Simulation summary

1. ZnMn$_2$SnO$_6$ (#146), moments aligned ferromagnetically: HSE net magnetic moment 0.8 μB per atom